Simulation summary

[GGA-PBEsol] Y4SbBi3 (P2/c): formation energy = -1.02 eV/atom
[r²SCAN+SOC] BiZr2Sc (Cmcm) (remark: doubtful: it includes the strain energy of another functional's geometry): formation energy = -0.45 eV/atom
[GGA-PBEsol] Cu3Mo2O9 (P-1) (remark: doubtful): formation energy = -1.36 eV/atom
[DFT-LDA] Ag3Al (C2/c) (remark: doubtful: it includes the strain energy of another functional's geometry): formation energy = -0.09 eV/atom
[PET-OMAD-S (machine-learned potential)] PtSbAs (P21/c): formation energy = -0.46 eV/atom
[GGA-PBEsol] Zn2AuCa (Cmcm): formation energy = -0.45 eV/atom
[PET-OMat-S (machine-learned potential)] RuFeCa2Ba4Se12 (C2/m): formation energy = -1.13 eV/atom
[r²SCAN+D3(BJ)] MgAg2SiS4 (I-42m): formation energy = -0.82 eV/atom
[r²SCAN] MgMnIn4Se3S5 (Cm) (remark: doubtful: it includes the strain energy of another functional's geometry): formation energy = -0.89 eV/atom
[PET-OMat-S (machine-learned potential)] Ti9Al3C2N (P-3m1): formation energy = -0.75 eV/atom
[HSE] NbCaB4 (P6/mmm) (remark: doubtful: it includes the strain energy of another functional's geometry): formation energy = -0.56 eV/atom
[r²SCAN] Pb2Sn2MgSe5 (Cm): formation energy = -0.70 eV/atom
[MS1] Pt7Pd5La2Sb2 (Fmm2) (remark: doubtful: it includes the strain energy of another functional's geometry): formation energy = -0.53 eV/atom
[PET-MAD-S 1.6 (machine-learned potential)] LaCa3Ge2 (Pmc21): formation energy = -0.73 eV/atom
[GGA-PBEsol] Ag2BaGeSeS3 (Cm): formation energy = -0.77 eV/atom
[r²SCAN+rVV10] SrNi2Ga2 (Fddd): formation energy = -0.41 eV/atom
[r²SCAN] Sc6Mg2O (Fm-3m): formation energy = -0.72 eV/atom
[HSE] Sn2Ga2In3 (C2/m) (remark: doubtful: it includes the strain energy of another functional's geometry): formation energy = 0.07 eV/atom
[GGA-PBEsol] GaZnTa4C2 (P-6m2): formation energy = -0.51 eV/atom
[r²SCAN] CoNbHfSi2 (C2/m): formation energy = -0.76 eV/atom
[r²SCAN] CoNbSi (P-62m): formation energy = -0.59 eV/atom
[rVV10] Nb2WSe6 (C2/m): formation energy = -0.62 eV/atom
[DFT-LDA] PtAuAg2 (P-6m2) (remark: doubtful: it includes the strain energy of another functional's geometry): formation energy = -0.01 eV/atom
[DFT-LDA] ZnTl2MgF6 (P4/mmm): formation energy = -2.59 eV/atom
[r²SCAN+rVV10] Sc6Rh5Ge (Immm): formation energy = -1.00 eV/atom
[optB88-vdW] NbTaCd2O7 (Cm) (remark: doubtful: it includes the strain energy of another functional's geometry): formation energy = -2.53 eV/atom
[optPBE-vdW] AgAuIn3Ni (I4/mmm) (remark: doubtful: it includes the strain energy of another functional's geometry): formation energy = 0.03 eV/atom
[vdW-DF3-opt1] CdAuRbS2 (Pcca) (remark: doubtful: it includes the strain energy of another functional's geometry): formation energy = -0.78 eV/atom
[GGA-PBEsol] VTa2O6 (C2/m): formation energy = -2.55 eV/atom
[DFT-LDA] TiLi2KCsSe4 (P2) (remark: doubtful: it includes the strain energy of another functional's geometry): formation energy = -1.27 eV/atom
[GGA-PBEsol] SnNa2GeF4Br2 (Pm): formation energy = -1.99 eV/atom
[GGA-PBEsol] BiAg6SbS4Se4 (P1): formation energy = -0.05 eV/atom